Calculated properties

PET-OMAD-S (machine-learned potential) predicts that MgCaTe4 (P21/c) has a volume of 31.4 Å³ per atom.

PET-OMat-S (machine-learned potential) gives ZrTiO4 (zirconium titanate) (P21212) (biaxially strained by -0.5% in the (010) plane) a volume of 11.6 Å³ per atom.